Sb substituting for Se in TaNbSe2Te2 (P-6m2) (1 in 8) was studied in PBE+D3(BJ), where its DOS within ~0.4 eV of EF equals 0.748 states/eV per atom.